Calculated properties

r2SCAN predicts that the Se_{O} defect in α-quartz SiO2 (total magnetic moment 2 μB for q = +2 and 1 μB for q = +1, metastable configuration at q = +1) (remark: the spin is unsure; such values missed their lab check) has a relaxation energy (charge +2, from the geometry of charge +1) of 0.97 eV, a Huang Rhys factor (charge +2, from the geometry of charge +1) of 28, an effective phonon energy (charge +2, along the +2/+1 configuration coordinate) of 25 meV, a relaxation energy (charge +1, from the geometry of charge +2) of 1.03 eV, a Huang Rhys factor (charge +1, from the geometry of charge +2) of 31 and an effective phonon energy (charge +1, along the +2/+1 configuration coordinate) of 25 meV.

r2SCAN gives a Zn atom (bonded to 4 O; 3.71 Å from the defect) at an O vacancy holding one H (charge +1; as H on metal; the missing O was bonded to 2 Ga and 1 Zn; nearest metals Zn at 2.0 Å, Ga at 2.5 Å, Ga at 3.3 Å, In at 3.6 Å and In at 3.7 Å) in amorphous InGaZnO4 of low density (4.75 g/cm³) (remark: not checked against measurements; a learned potential made the glass; includes a lasting rearrangement of the glass; without the cell's charged background, about 0.2 eV higher per unit of positive charge; with the core hole its sign may differ) an initial-state Zn 1s binding-energy shift (relative to its element's mean in the defect-free film) of 0.25 eV and an initial-state Zn 1s binding-energy shift (relative to the same atom without the defect) of -0.17 eV.

RPBE ΔSCF on r2SCAN+rVV10 geometries gives a surface Ru atom (bonded to H and 9 Ru, and to C of the adsorbate; 1.1 Å below the adsorbate-free surface's top heavy atom) beside intact adsorbed CoCp2 on Ru(0001) surface with a 1/4 ML p(2×2) oxygen adlayer in hcp hollow sites (coverage = 0.99/nm2) (remark: its lab check passed, but had no case like this) a core-level Ru 3d5/2 binding energy (from the Fermi level, calibrated to one measured line) of 279.66 eV and a core-level Ru 3d5/2 binding-energy shift (relative to the substrate's own line) of -0.34 eV.

ωB97M-V//r2SCAN+rVV10 gives the reaction HfCl4 → HfCl3* + Cl* at a full inhibitor layer of (dimethylamino)trimethylsilane (bound by SiMe3(NMe2) → SiC3H9* + C2H6N*; 0.8 per nm²) on bare amorphous HfO2 (1.19 nm² cell) (remark: not checked against measurements; from a constrained structure, not a true saddle; one patch of a glass that a learned potential made) a transition-state energy (relative to the separated reactants) of -3.44 eV, an activation barrier (from the adsorbed state) of 0.01 eV and a shift of the transition-state energy by the inhibitor (inhibited less uninhibited surface, each at its best site) of 0.49 eV.